DFT results

rev-vdW-DF2//r2SCAN+rVV10 predicts that the reaction Al* + 3 F* + N2H4(g) → AlF3(N2H4)(g) at the added Al atom (originally bonded to 5 F) on α-AlF3(01-12) with one added AlF3 unit (1.92 nm² cell) (remark: not checked against measurements) has a ΔE_rxn per atom removed (overall reaction) of 1.13 eV.
HSE06-D3(BJ)//r2SCAN+rVV10 predicts that the reaction Zr* + 4 F* + Zn(C2H5)2(g) → Zr vacancy + ZrF3(C2H5)(g) + ZnF(C2H5)(g) at a top Zr atom (originally bonded to 6 F; already out on the surface, 6.4 Å from its lattice site) on fluorinated monoclinic ZrO2(-111) surface at a F coverage of 18.0 nm⁻² (reconstructed surface, 1.33 nm² cell) (remark: r2SCAN+rVV10 missed its lab check on which materials etch; the surface has many rebuilt forms, and lower ones may exist; the surface is metastable, as it has a lower form) has a ΔE_rxn per atom removed (overall reaction) of 3.57 eV.
rev-vdW-DF2//r2SCAN+rVV10 gives the etch reaction CaO(s) + 2 Htfac(g) → Ca(tfac)2(g) + H2O(g) (tfac = trifluoroacetylacetonate) of bulk crystalline CaO (Fm-3m) (remark: only r2SCAN+rVV10 has a lab check's verdict) a ΔE_rxn per atom removed (overall reaction) of 0.04 eV.
ωB97M-V//r2SCAN+rVV10 gives the reaction Hf* + 4 F* + 2 HI(g) → HfF2I2(g) + 2 HF(g) at the added Hf atom (originally bonded to 6 F) on HfF4(100) surface with one added formula unit of HfF4 (A = 1.52 nm² per surface cell) (remark: r2SCAN+rVV10 missed its lab check on which materials etch) a ΔE_rxn per atom removed (overall reaction) of 2.82 eV.
RPBE//r2SCAN+rVV10 gives the reaction Ga* + 3 F* + 3 Sn(acac)2(g) → Ga vacancy + Ga(acac)3(g) + 3 SnF(acac)(g) at a top Ga atom (originally bonded to 6 F) on GaF3(01-12) surface at a six-coordinate site (A = 2.01 nm² per surface cell) (remark: r2SCAN+rVV10 missed its lab check on which materials etch) a ΔE_rxn per atom removed (overall reaction) of 0.20 eV.
r2SCAN+rVV10 gives the reaction Pd* + 2 Cl* + 2 N2H4(g) → Pd vacancy + PdCl2(N2H4)2(g) at a top Pd atom (originally bonded to 4 Cl) on α-PdCl2(110) (1.55 nm² cell) (remark: not checked against measurements) a ΔE_rxn per atom removed (overall reaction) of 1.07 eV.
RPBE//r2SCAN+rVV10 predicts that the reaction Sn* + 4 F* + CH3COOH(g) → Sn vacancy + SnF3(CH3COO)(g) + HF(g) at a top Sn atom (originally bonded to 6 F) on SnF4(001) facet (A = 1.65 nm² per surface cell) (remark: r2SCAN+rVV10 missed its lab check on which materials etch) has a ΔE_rxn per atom removed (overall reaction) of 1.34 eV.
ωB97M-V//r2SCAN+rVV10 gives the reaction Zn* + 2 F* + 2 iPrOH(g) → Zn vacancy + Zn(OiPr)2(g) + 2 HF(g) at a top Zn atom (originally bonded to 5 F) on ZnF2(110) facet (A = 1.65 nm² per surface cell) (remark: r2SCAN+rVV10 missed its lab check on which materials etch) a ΔE_rxn per atom removed (overall reaction) of 4.53 eV.
ωB97M-V//r2SCAN+rVV10 gives the reaction Zn* + 2 Cl* + 2 H(Me2amd)(g) → Zn vacancy + Zn(Me2amd)2(g) + 2 HCl(g) (Me2amd = N,N'-dimethylacetamidinate) at a top Zn atom (originally bonded to 4 Cl) on ZnCl2(100) (δ polymorph) (A = 1.82 nm² per surface cell) (remark: r2SCAN+rVV10 missed its lab check on which materials etch) a ΔE_rxn per atom removed (overall reaction) of 3.85 eV.
HSE06-D3(BJ)//r2SCAN+rVV10 gives the reaction Mn* + 2 Cl* + 2 THF(g) → Mn vacancy + MnCl2(THF)2(g) at a top Mn atom (originally bonded to 5 Cl) on MnCl2(10-14) facet (A = 1.58 nm² per surface cell) (remark: not checked against measurements) a ΔE_rxn per atom removed (overall reaction) of 1.18 eV.
rev-vdW-DF2//r2SCAN+rVV10 gives the reaction Zr* + 4 F* + 3 SiI4(g) → Zr vacancy + ZrFI3(g) + 3 SiFI3(g) at a top Zr atom (originally bonded to 6 F) on beta-ZrF4 (-111) (A = 1.80 nm² per surface cell) (remark: r2SCAN+rVV10 missed its lab check on which materials etch) a ΔE_rxn per atom removed (overall reaction) of 1.56 eV.
rev-vdW-DF2//r2SCAN+rVV10 gives the reaction In* + 3 F* + PEt3(g) → In vacancy + InF3(PEt3)(g) at a top In atom (originally bonded to 3 O and 3 F) on fluorinated bixbyite In2O3(111), F areal density 3.4 × 10¹⁴ cm⁻² (A = 1.78 nm² per surface cell) (remark: not checked against measurements) a ΔE_rxn per atom removed (overall reaction) of 3.80 eV.
RPBE//r2SCAN+rVV10 gives the reaction Sr* + 2 F* + 2 iPrOH(g) → Sr vacancy + Sr(OiPr)2(g) + 2 HF(g) at a top Sr atom (originally bonded to 7 F) on SrF2(111) facet (A = 1.29 nm² per surface cell) (remark: r2SCAN+rVV10 missed its lab check on which materials etch) a ΔE_rxn per atom removed (overall reaction) of 6.52 eV.
RPBE//r2SCAN+rVV10 gives the reaction Mg* + 2 F* + HCl(g) → Mg vacancy + MgFCl(g) + HF(g) at a top Mg atom (originally bonded to 3 O and 3 F) on fluorinated MgO(111), with 13.1 F per nm² (A = 1.22 nm² per surface cell) (remark: r2SCAN+rVV10 missed its lab check on which materials etch) a ΔE_rxn per atom removed (overall reaction) of 4.92 eV.
HSE06-D3(BJ)//r2SCAN+rVV10 predicts that the etch reaction HfF4(s) + N2H4(g) → HfF4(N2H4)(g) of bulk crystalline HfF4 (C2/c) (remark: only r2SCAN+rVV10 has a lab check's verdict) has a ΔE_rxn per atom removed (overall reaction) of 1.35 eV.
RPBE//r2SCAN+rVV10 predicts that the etch reaction MgCl2(s) + CNCH3(g) → MgCl2(CNCH3)(g) of bulk crystalline MgCl2 (R-3m) (remark: only r2SCAN+rVV10 has a lab check's verdict) has a ΔE_rxn per atom removed (overall reaction) of 0.63 eV.
ωB97M-V//r2SCAN+rVV10 predicts that the etch reaction NiF2(s) + 2 CH3OH(g) → Ni(OCH3)2(g) + 2 HF(g) of bulk NiF2 (P42/mnm) (remark: only r2SCAN+rVV10 has a lab check's verdict) has a ΔE_rxn per atom removed (overall reaction) of 3.99 eV.
RPBE//r2SCAN+rVV10 gives the reaction Pb* + 2 F* + 2 SiH4(g) → Pb vacancy + PbH2(g) + 2 SiH3F(g) at a top Pb atom (originally bonded to 7 F) on beta-PbF2 (111) (A = 1.35 nm² per surface cell) (remark: r2SCAN+rVV10 missed its lab check on which materials etch; may include a rearrangement of the surface; the vacancy's form may be peculiar to r2SCAN+rVV10) a ΔE_rxn per atom removed (overall reaction) of 3.08 eV.
rev-vdW-DF2//r2SCAN+rVV10 gives the reaction Sn* + 4 F* + 2 NH3(g) → Sn vacancy + SnF4(NH3)2(g) at a top Sn atom (originally bonded to 5 O and 1 F) on fluorine-terminated rutile SnO2(110) at 9.3 F nm⁻² (A = 1.29 nm² per surface cell) (remark: not checked against measurements; sensitive to the slab's thickness) a ΔE_rxn per atom removed (overall reaction) of 2.46 eV.
r2SCAN+rVV10 gives the reaction Al* + 3 F* + NMe3(g) → Al vacancy + AlF3(NMe3)(g) at a top Al atom (originally bonded to 3 F and 3 O) on fluorinated α-Al2O3(0001), with 10.2 F per nm² (in a rebuilt form of the surface, 1.37 nm² cell) (remark: not checked against measurements; the surface has many rebuilt forms, and lower ones may exist) a ΔE_rxn per atom removed (overall reaction) of 2.67 eV.
r2SCAN+rVV10 gives the etch reaction InF3(s) + 2 Htfac(g) → InF(tfac)2(g) + 2 HF(g) (tfac = trifluoroacetylacetonate) of bulk crystalline InF3 (R-3c) a ΔE_rxn per atom removed (overall reaction) of 2.35 eV.
r2SCAN+rVV10 predicts that the reaction Y* + 3 F* + 2 Si(CH3)3(OCH3)(g) → Y vacancy + YF(OCH3)2(g) + 2 SiF(CH3)3(g) at a top Y atom (originally bonded to 8 F) on YF3(010) facet (A = 1.66 nm² per surface cell) (remark: this method missed its lab check on which materials etch) has a ΔE_rxn per atom removed (overall reaction) of 6.63 eV.
r2SCAN+rVV10 predicts that the reaction Fe* + 3 F* + Hhfac(g) → Fe vacancy + FeF2(hfac)(g) + HF(g) at a top Fe atom (originally bonded to 5 F) on FeF3(01-12), fivefold site (A = 1.33 nm² per surface cell) (remark: this method missed its lab check on which materials etch) has a ΔE_rxn per atom removed (overall reaction) of 4.05 eV.
r2SCAN+rVV10 predicts that the etch reaction CaF2(s) + 2 H(Me2amd)(g) → Ca(Me2amd)2(g) + 2 HF(g) (Me2amd = N,N'-dimethylacetamidinate) of bulk crystalline CaF2 (Fm-3m) has a ΔE_rxn per atom removed (overall reaction) of 5.26 eV.
HSE06-D3(BJ)//r2SCAN+rVV10 predicts that the reaction Sc* + 3 F* + 3 SiI4(g) → Sc vacancy + ScI3(g) + 3 SiFI3(g) at a top Sc atom (originally bonded to 6 F) on ScF3(100) surface at a six-coordinate site (A = 1.62 nm² per surface cell) (remark: r2SCAN+rVV10 missed its lab check on which materials etch; includes a rearrangement of the surface; the vacancy's form may be peculiar to r2SCAN+rVV10) has a ΔE_rxn per atom removed (overall reaction) of 4.31 eV.
rev-vdW-DF2//r2SCAN+rVV10 predicts that the reaction Li* + F* + CH3COOH(g) → Li vacancy + Li(CH3COO)(g) + HF(g) at a top Li atom (originally bonded to 5 F) on LiF(100) facet (A = 1.18 nm² per surface cell) (remark: r2SCAN+rVV10 missed its lab check on which materials etch) has a ΔE_rxn per atom removed (overall reaction) of 3.47 eV.
ωB97M-V//r2SCAN+rVV10 gives the reaction Ni* + 2 Cl* + HNMe2(g) → NiCl(NMe2)(g) + HCl(g) at the added Ni atom (originally bonded to 4 Cl) on NiCl2(10-14) surface with one added formula unit of NiCl2 (A = 1.44 nm² per surface cell) (remark: r2SCAN+rVV10 missed its lab check on which materials etch) a ΔE_rxn per atom removed (overall reaction) of 2.33 eV.
rev-vdW-DF2//r2SCAN+rVV10 predicts that the reaction Co* + 2 HCl(g) + NH3(g) → Co vacancy holding 2 H + CoCl2(NH3)(g) at a top Co atom (originally bonded to 5 O) on bare CoO(100) (1.42 nm² cell) (remark: not checked against measurements; a structure isn't fully relaxed; its electronic state is in doubt) has a ΔE_rxn per atom removed (overall reaction) of -1.68 eV.
RPBE//r2SCAN+rVV10 gives the reaction Co* + 2 F* + Hacac(g) → Co vacancy + CoF(acac)(g) + HF(g) at a top Co atom (originally bonded to 5 F) on CoF2(110) facet (A = 1.25 nm² per surface cell) (remark: r2SCAN+rVV10 missed its lab check on which materials etch; its electronic state is in doubt) a ΔE_rxn per atom removed (overall reaction) of 1.31 eV.
r2SCAN+rVV10 gives the reaction La* + 3 Cl* + 2 NH3(g) → La vacancy + LaCl(NH2)2(g) + 2 HCl(g) at a top La atom (originally bonded to 8 Cl) on LaCl3(10-10) facet (A = 1.96 nm² per surface cell) (remark: this method missed its lab check on which materials etch) a ΔE_rxn per atom removed (overall reaction) of 7.86 eV.
r2SCAN+rVV10 predicts that the reaction Hf* + 4 F* + 2 Ga(NMe2)3(g) → Hf vacancy + HfF2(NMe2)2(g) + 2 GaF(NMe2)2(g) at a top Hf atom (originally bonded to 6 F) on amorphous HfOF2 (1.39 nm² cell) (remark: this method missed its lab check on which materials etch; one site of one small amorphous model) has a ΔE_rxn per atom removed (overall reaction) of 3.74 eV.
r2SCAN+rVV10 gives the reaction Cu* + 2 Cl* + 2 CNCH3(g) → Cu vacancy + CuCl2(CNCH3)2(g) at a top Cu atom (originally bonded to 4 Cl) on CuCl2(001) facet (A = 1.67 nm² per surface cell) (remark: not checked against measurements; a lower magnetic state may exist) a ΔE_rxn per atom removed (overall reaction) of 1.35 eV.